Calculated properties

Calculations on a surface F atom (bonded to Hf, and to Mo of the adsorbate; 2.0 Å below the adsorbate-free surface's top heavy atom) beside intact adsorbed MoO2Cl2 on amorphous HfO2 surface at a coverage of 6.7 F atoms per nm² (surface coverage 0.84 nm⁻²) with r2SCAN ΔSCF on r2SCAN+rVV10 geometries (remark: its lab check passed, but had no case like this; one small patch, and a learned potential made the glass; the surface is metastable, as it has a lower form; at best metastable, as a reacted form is lower) yield a F 1s BE (vs. E_vac of the adsorbate-free surface, one-point calibration to experiment) of 691.17 eV.

Calculations on vacancy-mediated migration of gallium in TiTaN2 (I41/amd) (ordered compound, not a random alloy, X_N–V_N pair (X = migrating atom)) with r2SCAN (remark: not checked against measurements) yield a vacancy–solute binding energy, positive for attraction of 0.33 eV.

With PBE0-D3(BJ)//ωB97X-D3(BJ), we obtain for the gas-phase reaction MoCp2 + C6H5OH → MoH(OC6H5)Cp2 (second reactant: a molecular model of a phenolic hydroxyl; surface modeled: an oxidised carbon mask, or a resist) (remark: not checked against measurements) an activation enthalpy at 298 K relative to the separated reactants on the triplet surface of 77.4 kJ/mol.

Calculations on Gd-doped polar orthorhombic HfO2 (Pca2₁) with Gd on 12.5% of cation sites and charge-compensating vacancies on 3.12% of O sites ((111) thin film, +2% epitaxial strain, one Hf28Gd4O62 SQS supercell, lowest unconstrained path found for ferroelectric switching of 32 f.u.) with HSE06 on r2SCAN+rVV10 geometries (remark: 4f levels left out) yield a computed band gap E_g (at the transition state) of 5.12 eV.

Calculations on a Si atom (in C4H13N2Si; bonded to H and 2 N, and to N of the surface) of the adsorbed product of the step N-H* + SiH(NMe2)3 → N-SiH(NMe2)2* + HNMe2 on NH-terminated TiN(111) (1 ML of NH on the sites of the next N layer) (surface coverage 1.08 nm⁻²) with RPBE ΔSCF on r2SCAN+rVV10 geometries (remark: not checked against measurements; an idealized termination; the product may have lower forms; the hole is probably overscreened in this small cell) yield a core-level Si 2p3/2 binding-energy shift (relative to Si bonded to H and 3 N in gaseous SiH(NMe2)3, after adding the adsorbate-free surface's work function) of -2.25 eV.

With harmonic transition-state theory on RPBE//rev-vdW-DF2, we obtain for RhH(PF3)4* → Rh(PF3)4* + H* on Rh(111) already carrying 5.7 × 10¹⁴ NH/cm² (slab cell with a surface area of 1.57 nm²) (remark: an adsorbed state may be short-lived; may be too fast, as any rise to the separated fragments isn't counted; the reactant is unbound in this method, so this means little) a 200 °C forward rate constant, log10(k/s⁻¹) of 11.9, a 300 °C forward rate constant, log10(k/s⁻¹) of 12.1 and a 400 °C forward rate constant, log10(k/s⁻¹) of 12.3.

Calculations on an MFM capacitor of tetragonal (P4mm) KNbO3 (001) with its VN(001) top and bottom electrodes shorted (16 cation planes thick, ending in NbO2 below and KO above, rock-salt VN strained to fit the film, started as one domain, polarized toward the top interface, polarity named as it started) with LDA on r2SCAN+rVV10 geometries (remark: the same calculation in HSE06 missed its lab check; the film split into two opposed domains, so its polarization and field are only means; carriers spilled into the film in r2SCAN+rVV10, so barriers and fields reflect a pinned band edge, not the interface; rough, as the potential in the film isn't linear) yield a conduction-band offset from the electrode Fermi level (P away from the interface) of -0.37 eV, an electron barrier Φ_e at the interface with positive bound polarization charge of -0.72 eV, a p-type SBH (polarization away from the interface) of 1.83 eV and a hole injection barrier at the electrode to which the polarization points of 2.18 eV.

With r2SCAN molecular dynamics, we obtain for the recoil ejection of SiF2 from the surface of α-cristobalite SiO2(101) with 4.9 F per nm², then modified (O replaced by 2 F: 0.6 per nm²) (kick along the outward normal to the group SiF2 as a whole, which has 2 Si-O bonds to the surface and whose Si lies 1.00 Å below the highest atom, 1.63 nm² cell at 0 K, one trajectory after a recoil of 17.87 eV, the departing fragment being the kicked atoms with any ligands that hung on them, less any that have broken away) an E_kin,n of the outgoing fragment at 7.52 fs of 14.96 eV, an E_kin,n of the outgoing fragment at 15.42 fs of 10.38 eV, an E_kin,n of the outgoing fragment at 26.15 fs of 5.42 eV, an E_kin,n of the outgoing fragment at 43.38 fs of 1.27 eV and an E_kin,n of the outgoing fragment at 78.43 fs of 0.51 eV.

With harmonic transition-state theory on rev-vdW-DF2, we obtain for the reaction RuO4* → RuO3* + O* on Ru/Si-terminated CsCl-type RuSi(110) precovered with 6.2 Cl per nm² (0.97 nm² cell) (remark: this method missed its lab check on clean surfaces' barriers; the saddle has no imaginary mode on a rigid slab; the surface itself rearranges; the layer rearranges into a higher form than its reference, and a lower one may exist; the search may have missed a lower arrangement of the layer; may be too fast, as any rise to the separated fragments isn't counted) a log10 of the reactive sticking coefficient at 300 °C, neglecting site blocking by the layer of 0.0.

Calculations on aluminum substituting for zinc (Al(Zn)) in zinc-blende ZnTe (q = +1, defect density 1×10²⁰ cm⁻³, without phonon-carrier scattering) with PBEsol (partly with r2SCAN force constants) + T-matrix and Boltzmann transport (remark: the same calculation in r2SCAN missed its lab check on dopants that give free carriers; the defect's scattering is probably a little low) yield a relative reduction in κ_ph (300 K) of 9.5 % and a Δ(1/κ) at 300 K of 4.9 m K/kW.

Calculations on the gas-phase reaction Si(CH3)3(N(CH3)2) + PH3 → CH3N(CH3)Si(CH3)2PH2 + CH4 with transition-state theory with Eckart tunneling on PBE0-D3(BJ)//ωB97X-D3(BJ) (remark: the same calculation in ωB97M-V missed its lab check on rates) yield a log10 k at 100 °C (high-pressure limit, k in cm³ molecule⁻¹ s⁻¹) of -48.6, a log10 k at 200 °C (high-pressure limit, k in cm³ molecule⁻¹ s⁻¹) of -41.4, a log10 k at 300 °C (high-pressure limit, k in cm³ molecule⁻¹ s⁻¹) of -36.7 and a log10 k at 400 °C (high-pressure limit, k in cm³ molecule⁻¹ s⁻¹) of -33.3.

With PBEsol on HSE06 geometries, we obtain for a defect pair of an oxygen vacancy and yttrium substituting for zirconium (V(O)–Y(Zr)) in monoclinic zirconia (P21/c) (charge 0, spin 1/2, on the O site with 3 Zr at a mean 2.09 Å, about C1 symmetry, nucleus: Zr with 6 O at 2.04 to 2.26 Å, with the most spin) (remark: hardly checked against measurements for such a metal; the orbital term is left out, and may be large; the isotropic part lacks core polarization) a ⁹¹Zr anisotropic hyperfine coupling constant b (A∥ = a + 2b) of -15.0 MHz.

With binary-encounter-Bethe (BEB) theory on G0W0 levels//ωB97X-D3(BJ), we obtain for gaseous WCl5(NMe3) (name: pentachloro(trimethylamine)tungsten) (remark: not checked against measurements) a maximum total ionisation cross section by electron impact of 34.2 Å² and an electron energy at the peak of the ionisation cross section of 70 eV.

Calculations on sulfur diffusion along the Σ5 (310)[001] symmetric tilt grain boundary in fcc gold with r2SCAN (remark: this method missed its lab check) yield an energy of the segregated solute minus that at its most stable site in bulk Au of -0.80 eV.

Calculations on tin substituting for titanium (Sn(Ti)) in titanium diboride (TiB2) (P6/mmm) (rich limits from the elemental reference phases or the onset of spontaneous vacancy formation, neglecting secondary compound phases) with PBEsol on r2SCAN geometries (remark: not checked against measurements; may not be converged with the cell's size) yield a dissolution energy of Sn from bulk Sn (Ti-rich) of 7.67 eV and a dissolution energy of Sn from bulk Sn (B-rich) of 4.28 eV.

With r2SCAN-D4/SMD//B3LYP-D4, we obtain for hydrolytic Si–N scission mediated by aqueous NH3 in a Si(OH)3-NHSi(OH)3 cluster representing silicon nitride (3 extra explicit H2O, [etchant] = 1 M, associative pathway) (remark: this method missed its lab check) a reactant-complex free energy at 25 °C, referenced to the free reactants of -2.6 kJ/mol, a G(TS1) − G(separated reactants) for Si–O bond formation with H transfer at 25 °C of 44.8 kJ/mol, a Gibbs energy change from the separated reactants to the first intermediate (adduct) at 25 °C of 32.6 kJ/mol, a relative free energy of the second transition structure (H transfer) at 25 °C, with the sum of the isolated reactants set to zero of 44.1 kJ/mol, a ΔG of the second intermediate vs. separated reactants (adduct, 25 °C) of 8.4 kJ/mol and a ΔG(TS3, Si–N cleavage) vs. separated reactants at 25 °C of 11.4 kJ/mol.

Calculations on one impact of a neutral 25 eV Kr atom on clean Mo(110) (perpendicular impact on a slab at 0 K, lateral offsets of 0.87 Å from an uppermost Mo and 0.84 Å from Mo lying 2.1 Å below the top, depth positive below the highest host atom) with r2SCAN molecular dynamics (remark: one trajectory, not a mean) yield a kinetic energy of the projectile at t = 1.3 fs of 25.04 eV, a kinetic energy of the projectile at t = 9.8 fs of 25.03 eV, a kinetic energy of the projectile at t = 18.4 fs of 24.88 eV, a kinetic energy of the projectile at t = 27 fs of 23.95 eV, a kinetic energy of the projectile at t = 36.1 fs of 17.49 eV and a kinetic energy of the projectile at t = 43 fs of 7.90 eV.

With r2SCAN+rVV10, we obtain for Ge(111) with one H on every top Ge atom after H→Br exchange of 7.2 per nm² (1.25 nm² slab cell) a total number of ruptured back bonds in the cell of 0.

With r2SCAN+rVV10 + harmonic transition-state theory on rescaled rev-vdW-DF2 geometries and vibrations, we obtain for outward diffusion of H at the Al-terminated NiAl(100) surface (1.5 H atoms/nm², from its most stable site up to 2.15 Å deep to that on the surface, no tunneling) (remark: not checked against measurements) a common logarithm of the first-order rate constant (s⁻¹) at 200 °C of 11.8, a common logarithm of the first-order rate constant (s⁻¹) at 300 °C of 12.0 and a common logarithm of the first-order rate constant (s⁻¹) at 400 °C of 12.2.

With B3LYP-D4/C-PCM, we obtain for the second intermediate in the aqueous cleavage of the Si-Si bond of SiH-Si at a corner of a ten-atom cage cut from silicon and capped with H, as on a (111) face (a cluster model of silicon) by HF2⁻ with NH4⁺ (3 further explicit waters, etchant at 1 mol/L, its parts already together, associative path; at this point: with the bond broken and a new group on the center) a Si(central)–Si(leaving) bond length of 3.507 angstrom, a Si–F distance to the incoming group of 1.689 angstrom and a bond angle between the newly attached and departing groups of 165 °.

With rev-vdW-DF2, we obtain for the elementary step Al(N(CH3)2)2* + RuCl4* → Al(N(CH3)2)2Cl* + RuCl3* on RuAl(110) with mixed Al/Ru termination (remark: this method puts whole depositions too far uphill) a ΔE of reaction with adsorbates at infinite separation of -0.10 eV.

Calculations on an intermediate of the gas-phase ligand exchange Cu(P(CH3)3)Cp + AlCl3 → Cu(P(CH3)3)Cl + AlCpCl2 (singlet state, old and new bonds both present) with ωB97X-D3(BJ) yield a distance between the Al and C atoms that become bonded in the reaction of 2.04 angstrom and an aluminum-carbon bond order from Mayer analysis for the bond that the reaction forms of 0.91.

Calculations on [Sn(C6H4O2)(OH)]⁻ dissolved in water (distorted trigonal pyramidal, singlet, ligand bound by 2 phenolic O; ligand, in any protonation state: catecholate) with B3LYP-D4/C-PCM with no outer waters yield an O–H bond length of the H with the most positive partial charge of 0.970 angstrom, a zero-point vibrational energy of 257.3 kJ/mol and a CN of Sn of 3.

Calculations on a defect pair of strontium substituting for lanthanum and aluminum substituting for lanthanum (Sr(La)–Al(La)) in A-type lanthanum oxide (charge 0, spin 1/2, about C1 symmetry, nucleus: Al with 4 O at 1.79 to 1.81 Å, part of the defect, 3.36 Å from the atom with the most spin) with HSE06 (remark: a lower, rearranged state exists) yield an aluminum-27 nuclear quadrupole coupling eQV_zz/h of 6.36 MHz, an electric field gradient asymmetry parameter of 0.28, a spin density integrated over the atom's Voronoi cell of -0.003 electrons, a l = 0 projected spin population in the atom's PAW sphere of -0.001 electrons and a p-orbital spin population in the atom's PAW sphere of -0.001 electrons.